Calculated properties

- Ba2SrCaO4 (space group P4/mmm): SevenNet-0 (machine-learned potential) (remark: doubtful: the cell and its end members may not have kept one structure) E_mix (ref. Sr₃CaO₄ and Ba₃CaO₄, both Pm-3m) 35.87 meV/atom